Simulation summary

Formula	Symmetry	System	Theory	Result	experiment
SnPt2Se6	P-3m1	-	r2SCAN+D3(BJ)	a-axis lattice constant 3.757 angstrom; unit-cell edge length c 16.75 angstrom; density 7.967 g/cc; mean distance to the closest neighbouring atom 2.577 angstrom; shortest Se–neighbor distance in the first coordination shell 2.516 angstrom; longest Se bond length in the first coordination shell 2.695 angstrom	-
TiTaCu6	Pmm2, No. 25	-	r2SCAN	a-axis lattice constant 4.284 angstrom; b 5.502 angstrom; unit-cell edge length c 4.364 angstrom; density 9.849 g/cc; mean distance to the closest neighbouring atom 2.524 angstrom; shortest Ti–neighbor distance in the first coordination shell 2.565 angstrom	-
CsRbTl2Cl6	F-43m, No. 216	-	r2SCAN	a-axis lattice constant 11.13 angstrom; density 4.046 g/cc; mean distance to the closest neighbouring atom 2.906 angstrom	-
TaO2F	P42/mmc, No. 131	(001)-plane biaxial strain: +1.5%	PBE	a-axis lattice constant 4.037 angstrom; unit-cell edge length c 7.754 angstrom; density 6.095 g/cc; mean distance to the closest neighbouring atom 1.979 angstrom; shortest O–neighbor distance in the first coordination shell 1.939 angstrom; longest O bond length in the first coordination shell 2.019 angstrom	-
B4 MgS	-	(0001)-plane biaxial strain: +1.6%	PBEsol	a-axis lattice constant 4.090 angstrom; unit-cell edge length c 6.294 angstrom; density 2.053 g/cc; mean distance to the closest neighbouring atom 2.458 angstrom; shortest S–neighbor distance in the first coordination shell 2.458 angstrom; longest S bond length in the first coordination shell 2.460 angstrom	unstrained MgS (Fm-3m): density = 2.7 g/cm³
SrNi2Ge2O8	P-3c1, No. 165	-	PBE+U	a-axis lattice constant 5.425 angstrom; unit-cell edge length c 15.93 angstrom	-
NaYBi6	P4/mmm	at 6 GPa	PBEsol	a-axis lattice constant 4.670 angstrom; unit-cell edge length c 9.713 angstrom; density 10.70 g/cc; mean distance to the closest neighbouring atom 3.303 angstrom; shortest Y–neighbor distance in the first coordination shell 3.303 angstrom; longest Y bond length in the first coordination shell 3.375 angstrom	-
Hf2TiN3	Immm, No. 71	(001)-plane biaxial strain: -1.6%	PBE	a-axis lattice constant 3.107 angstrom; b 4.383 angstrom; unit-cell edge length c 9.567 angstrom; density 11.39 g/cc; mean distance to the closest neighbouring atom 2.191 angstrom; shortest Hf–neighbor distance in the first coordination shell 2.191 angstrom	-
LaCo2GeSi	I4mm	-	PBE	a-axis lattice constant 4.017 angstrom; unit-cell edge length c 10.34 angstrom; density 7.117 g/cc; mean distance to the closest neighbouring atom 2.477 angstrom	-
Ni4SiGe3	Pm, No. 6	+1% uniaxial deformation along [010]	r2SCAN	a-axis lattice constant 5.270 angstrom; b 3.429 angstrom; unit-cell edge length c 5.743 angstrom; density 7.692 g/cc; mean distance to the closest neighbouring atom 2.310 angstrom; shortest Ge–neighbor distance in the first coordination shell 2.320 angstrom	-
GaAlN2	P3m1	-1% biaxial strain in the (0001) plane	PBE	a-axis lattice constant 3.142 angstrom; unit-cell edge length c 20.64 angstrom; density 4.697 g/cc; mean distance to the closest neighbouring atom 1.919 angstrom; shortest Al–neighbor distance in the first coordination shell 1.905 angstrom; longest Al bond length in the first coordination shell 1.911 angstrom	-
Er6Mn22Al	Fm-3m	-	PBE	a-axis lattice constant 11.97 angstrom	-